DFT results

[r²SCAN+rVV10] amorphous Si2N2O with 1.7 NH2, 3.4 OH and 3.4 NH per nm², tetrakis(dimethylamido)hafnium adsorbed on a full inhibitor layer of (dimethylamino)trimethylsilane (bound by SiMe3(NMe2) + H* → SiC3H9* + C2H7N; 2.5 per nm²), 1.18 nm² cell (remark: not checked against measurements; one patch of a glass that a learned potential made; the slab has a lower form): non-dissociative adsorption energy (negative if bound) = -0.69 eV
[optB88-vdW//r²SCAN+rVV10] pristine Ru(0001), dicobalt hexacarbonyl tert-butylacetylene adsorbed on a full inhibitor layer of butanethiol (bound by BuSH → C4H9S* + ½ H2; 5.7 per nm²), less one molecule per cell,, 1.57 nm² of surface per supercell (remark: not checked against measurements): non-dissociative adsorption energy (negative if bound) = -1.01 eV
[rev-vdW-DF2//r²SCAN+rVV10] Mo(110), with half a layer of O in threefold hollows (2×1), tetrakis(dimethylamido)hafnium adsorbed on a full inhibitor layer of aniline (bound by aniline → C6H6N* + ½ H2; 3.9 per nm²), less one molecule per cell,, 1.82 nm² cell (remark: not checked against measurements): non-dissociative adsorption energy (negative if bound) = -0.72 eV
[r²SCAN+rVV10] pristine W(110), MoO2Cl2 adsorbed on a full inhibitor layer of aniline (bound by aniline → C6H6N* + ½ H2; 2.7 per nm²), less one molecule per cell,, 1.48 nm² of surface per supercell (remark: not checked against measurements): non-dissociative adsorption energy (negative if bound) = -5.73 eV
[optB88-vdW//r²SCAN+rVV10] methylated a-SiO2 slab modeling SiOCH, bearing 2.8 Si-CH3 groups and 1.4 OH groups per nm², H2 adsorbed on a full inhibitor layer of butyltrihydroxysilane (bound by Si(nBu)(OH)3 → SiC4H11O3* + H*; 2.8 per nm²), 1.45 nm² of surface per supercell (remark: r2SCAN+rVV10 missed its lab check on layers' densities and losses; one patch of a glass that a learned potential made; the slab may have a lower form): non-dissociative adsorption energy (negative if bound) = -0.12 eV
[HSE06-D3(BJ)//r²SCAN+rVV10] amorphous MoO3 surface bearing 4.1 OH groups per square nanometer, a model of the native oxide on Mo metal, MoCl5 adsorbed on a full inhibitor layer of butylphosphonic acid (bound by BuPO3H2 + OH* → PC4H10O3* + H2O; 3.4 per nm²), less one molecule per cell,, 1.46 nm² of surface per supercell (remark: not checked against measurements; includes a rearrangement of the surface; one patch of a glass that a learned potential made; the reference layer relaxed to a lower form): non-dissociative adsorption energy (negative if bound) = -1.18 eV
[rev-vdW-DF2//r²SCAN+rVV10] bare TiN(100) slab, bis(acetylacetonato)dicarbonylruthenium adsorbed on a full inhibitor layer of bis(dimethylamino)dimethylsilane (bound by SiMe2(NMe2)2 → SiC4H12N* + C2H6N*; 1.1 per nm²), less one molecule per cell,, 1.78 nm² of surface per supercell (remark: not checked against measurements): non-dissociative adsorption energy (negative if bound) = -3.48 eV
[optB88-vdW//r²SCAN+rVV10] bare NiSi(010) slab cut from the Pnma cell with b as its shortest edge, MoO2Cl2 adsorbed on a full inhibitor layer of (dimethylamino)trimethylsilane (bound by SiMe3(NMe2) → SiC5H14N* + ½ H2; 0.9 per nm²), 1.13 nm² of surface per supercell (remark: not checked against measurements; includes a rearrangement of the surface; the slab has a lower form): non-dissociative adsorption energy (negative if bound) = -2.40 eV
[rev-vdW-DF2//r²SCAN+rVV10] pristine Ta(110), MoF6 adsorbed, 1.23 nm² of surface per supercell (remark: this method missed its lab check on desorption; the adsorbed molecule has a nearly broken bond): non-dissociative adsorption energy (negative if bound) = -3.14 eV
[optB88-vdW//r²SCAN+rVV10] amorphous HfO2 with 6.7 OH/nm², HfI4 adsorbed on a full inhibitor layer of acetic acid (bound by AcOH + OH* → C2H3O2* + H2O; 6.7 per nm²), less one molecule per cell,, 1.19 nm² of surface per supercell (remark: not checked against measurements; includes a rearrangement of the surface; one patch of a glass that a learned potential made): non-dissociative adsorption energy (negative if bound) = -1.53 eV
[ωB97M-V//r²SCAN+rVV10] Si0.5Ge0.5(100), with OH on each dimer's Si and H on its Ge, on alternate sides of the row, bis(ethylcyclopentadienyl)ruthenium adsorbed, 1.22 nm² cell (remark: not checked against measurements; one random arrangement of the alloy): non-dissociative adsorption energy (negative if bound) = -1.05 eV
[HSE06-D3(BJ)//r²SCAN+rVV10] amorphous Al2O3 with 7.2 F per nm², methoxo(methyl)bis(methylcyclopentadienyl)hafnium adsorbed, 2.22 nm² cell (remark: not checked against measurements; one patch of a glass that a learned potential made; the slab has a lower form): non-dissociative adsorption energy (negative if bound) = -2.33 eV